Calculations on the (110) surface plane of ordered Hf0.5Ti0.5Si2 in F222, No. 22 (8.4 Å thin film) with optB88-vdW yield a density of states within about 0.2 eV of the Fermi level of 0.585 states/eV per atom. Calculations on the (010) surface plane of TlSbSn2O6 in Amm2, No. 38 (5.8 Å thin film) with PBEsol yield an ionization energy of 5.65 eV. Calculations on a (11-20) film of CoPt (about 8 Å thick ({110} on the underlying cubic axes), with Fe for the outermost Co) with LDA yield a density of states within about 0.2 eV of the Fermi level of 1.198 states/eV per atom, a spin polarisation near the Fermi level of -55.16 % and a largest spin moment on one atom of 3.004 μB. With PBEsol, we obtain for a H_i^{×} center in Mo-Ir compound MoIr in R-3m, No. 166 (supercell of 32 atoms) a density of states within about 0.4 eV of the Fermi level of 0.803 states/eV per atom. With r2SCAN, we obtain for the (11-20) surface plane of Ga2InPAs2 in P3m1, No. 156 (6.2 Å thin film) a surface energy of 0.68 J/m2. Calculations on a neutral Mo-on-S antisite in Mo2SSe2Te in P3m1 (24-atom cell) with rev-vdW-DF2 yield a mean outward shift of the defect site's first shell of neighbours of -0.082 Å and a largest shift of a host atom of 0.118 Å. Calculations on a Cl_C center in 211 MAX phase AlZr2C (substituted fraction x = 1/8) with PBEsol yield a density of states within about 0.4 eV of the Fermi level of 0.414 states/eV per atom. With PBE+D3(BJ), we obtain for a 2D form of O1-cobalt dioxide in P-3m1, No. 164 (number of layers: 2) a work function of 7.65 eV. Calculations on a (111)-oriented film of cesium hexachlorogermanate (approx. thickness 11 Å, Cu instead of the outermost Cs) with HSE06 yield a calculated band gap of 1.23 eV. With MACE-MPA-0 (machine-learned potential), we obtain for a V_Li^{×} center in lithium sulfide in I4/mmm, No. 139 (-1% biaxial (001) strain, 48-atom supercell, S-rich conditions) a formation energy of 0.12 eV. With LDA, we obtain for ordered Mg0.25Cd0.25Zn0.5O in P3m1, No. 156 an elastic Debye temperature of 352.0 K. Calculations on Ga3As2Sb in P3m1, No. 156 with PBEsol yield a lattice constant a of 4.130 Å and a lattice constant c of 10.11 Å. Calculations on the (010) surface plane of ordered ZnS0.5Se0.5 in Cm, No. 8 (9.7 Å thin film) with PBEsol yield a surface energy of 0.46 J/m2. With r2SCAN, we obtain for the (11-20) surface of HfZrCN in R3m (9.7 Å film) a density of states within about 0.2 eV of the Fermi level of 0.344 states/eV per atom. With HSE06, we obtain for the (001) surface plane of diamond-cubic germanium (film thickness: 18.7 Å, termination: H) a calculated band gap of 1.17 eV. With PBEsol, we obtain for ordered HfSi0.5Ge1.5N4 in Cm, No. 8 a density of 7.815 g/cm³, a mean distance to the nearest neighbour of 1.935 Å, a lattice constant a of 10.28 Å, a lattice constant b of 5.948 Å, a lattice constant c of 6.023 Å and a β of the conventional cell of 124.4 °. With PBE, we obtain for the (11-20) surface plane of cobalt vanadium phosphide CoVP2 in P63/mmc, No. 194 (6.6 Å thin film) a work function of 5.19 eV. With PBE, we obtain for a V_Al^{×} center in indium aluminum nitride In2AlN3 in P3m1, No. 156 (supercell size: 24 atoms, reference: pure elements) (remark: doubtful: it includes the strain energy of another functional's geometry) a formation energy of 7.70 eV. With PBE, we obtain for the (110) surface plane of Li-Sn compound LiSn in P2/m, No. 10 (8.1 Å thin film) a surface energy of 0.44 J/m2. With rev-vdW-DF2, we obtain for ordered Hf0.5Ti0.5N in Pmmn, No. 59 a density of states within about 0.2 eV of the Fermi level of 0.361 states/eV per atom. With PBE+D3(BJ), we obtain for ordered SnS1.5Se0.5 in Cm, No. 8 a lattice constant a of 24.35 Å, a lattice constant b of 3.711 Å, a lattice constant c of 6.417 Å, a density of 4.891 g/cm³, a mean distance to the nearest neighbour of 2.607 Å and a β of the conventional cell of 105.0 °. With PBE, we obtain for the (110) surface plane of lithium zinc germanide Li2ZnGe in F-43m, No. 216 (6.5 Å thin film) (remark: doubtful: it includes the strain energy of another functional's geometry) a surface energy of 0.68 J/m2. With LDA, we obtain for SnGeO4 in I41md a volume of 10.6 Å³/atom. Calculations on WO3 in P4/nmm with PBEsol yield a formation energy of -2.19 eV/atom. Measurements on WO3 (yellow, P21/c) find a formation enthalpy of -840 kJ/mol, or -2.18 eV/atom (298 K). Calculations on a V_N^{×} center (site 1 of 4) in GeSi2N4 in Cc, No. 9 (supercell size: 28 atoms, reference: pure elements) with r2SCAN (remark: doubtful: it includes the strain energy of another functional's geometry) yield a formation energy of 4.49 eV. With RPBE, we obtain for the (010) surface plane of Co-Fe compound CoFe in Cmmm, No. 65 (4.0 Å thin film) a net magnetic moment of 2.36 μB/atom. Calculations on a Ga_Al^{×} center (site 3 of 3) in gallium aluminum arsenide GaAl5As6 in C2/m, No. 12 (supercell size: 36 atoms, reference: pure elements) with PET-OMat-S (machine-learned potential) yield a formation energy of 0.49 eV. With HSE06, we obtain for a 2D form of cadmium chloride in R-3m, No. 166 (1-layer slab) an electron affinity of 3.49 eV. Calculations on the (010) surface plane of orthorhombic platinum monogermanide (7.4 Å thin film) with MACE-MPA-0 (machine-learned potential) yield a surface energy of 1.02 J/m2. With SevenNet-0 (machine-learned potential), we obtain for a neutral Nb-on-Ta antisite in B2TaNbO8 in I-4m2 (48-atom cell, from the pure elements) a formation energy of 1.16 eV. With r2SCAN, we obtain for a B_P^{×} center (3-fold site) in InBP2 in P3m1, No. 156 (supercell of 36 atoms) a density of states within about 0.4 eV of the Fermi level of 0.130 states/eV per atom. With MACE-MPA-0 (machine-learned potential), we obtain for the (110) surface plane of Ta-Mo compound TaMo2 in Fmmm, No. 69 (6.6 Å thin film) a surface energy of 3.19 J/m2.